DFT results

Compound & Symmetry & Method & Maximum ρλ over the transport axes [×10⁻¹⁶ Ω m²] \\
\hline
LaSc2Zr & P4/mmm & r²SCAN & 46.9 \\
Y4SnTe3 & Cmmm & r2SCAN+rVV10 & 22.0 \\
YZnIn & P63mc & r²SCAN & 116 \\
ScZnIn2 & Ama2 & r²SCAN & 20.9 \\
La6Sb2As3Te & C2/m & r2SCAN+rVV10 & 50.7 \\
La3Ir2Ga9 & Immm & r²SCAN & 35.8 \\
BaIr2Zn & R-3m & r²SCAN & 215 \\
Nb2V5Mo4 & P-1 & r²SCAN & 9.74 \\
Ba2CuAgAu6 & C2/m & r²SCAN & 57.4 \\
TaNb2W3 & P4/mmm & r²SCAN & 9.67 \\
SrMgZn & P4/nmm & r²SCAN & 46.9 \\
SrMg2ZnSi & I4mm & r²SCAN & 24.5 \\